Computed values

Compound & Space group & Case & Functional & Remark & Result \\
\hline
ordered Mg₀.₅Hg₀.₅O & #166 & -1% [11̄00] uniaxial strain & DFT-PBEsol & - & energy relative to the unstrained cell 0.623 meV/atom; uniaxial stress, positive in tension -1.261 GPa \\
Mg4Mn4Si3Ge & I4mm & +0.5% uniaxial strain along [110] & PET-OMat-S (machine-learned potential) & not the ground state & energy relative to the unstrained cell 0.117 meV/atom; uniaxial stress, positive in tension 0.463 GPa \\
β-cristobalite SiO₂ & #122 & shear strain of +1.5% between the [110] and [001] directions & N12 & - & energy relative to the unstrained cell 0.150 meV/atom; shear stress 0.510 GPa \\
wurtzite GaN & P63mc & -1.2% uniaxial strain along [1-100] & GFN1-xTB (tight binding) & - & energy relative to the unstrained cell 0.855 meV/atom; uniaxial stress, positive in tension -1.762 GPa \\
BaAl₂O₄ & #40 & +2% isotropic strain within the (001) plane & DFT (r2SCAN) & - & energy relative to the unstrained cell 7.075 meV/atom; mean in-plane stress, positive in tension 3.724 GPa \\
chalcopyrite MgSiP₂ & #122 & +2% [100] uniaxial strain & DFT (r2SCAN) & - & energy relative to the unstrained cell 2.113 meV/atom; uniaxial stress, positive in tension 1.666 GPa \\
Ag₂Zn & #139 & +2.4% isotropic strain within the (100) plane & MACE-MPA-0 (machine-learned potential) & doubtful: it relaxed to a cell whose proportions differ from the given one's by over 8% & energy relative to the unstrained cell 4.520 meV/atom; mean in-plane stress, positive in tension 1.651 GPa \\
ZnTe & #181 & -1.6% [11̄00] uniaxial strain & PET-MAD-S 1.6 (machine-learned potential) & - & energy relative to the unstrained cell 1.663 meV/atom; uniaxial stress, positive in tension -1.240 GPa \\
antimonselite (Sb₂Se₃) & - & -1% isotropic strain within the (100) plane & PET-OMat-S+D3(BJ) (machine-learned potential) & - & energy relative to the unstrained cell 1.212 meV/atom; mean in-plane stress, positive in tension -0.762 GPa \\
Cu2Sb-type MnAlGe & P4/nmm & +2% biaxial strain in the (110) plane & HSE12 & doubtful & energy relative to the unstrained cell 6.301 meV/atom; mean in-plane stress, positive in tension 1.559 GPa \\
Mg4SSe3 & Pm-3m & -0.5% uniaxial strain along [001] & PET-OMat-S (machine-learned potential) & - & energy relative to the unstrained cell 0.160 meV/atom; uniaxial stress, positive in tension -0.521 GPa \\
TaNbCuAl₃ & #160 & +1% [11̄00] uniaxial strain & DFT (r2SCAN) & - & energy relative to the unstrained cell 1.421 meV/atom; uniaxial stress, positive in tension 3.001 GPa \\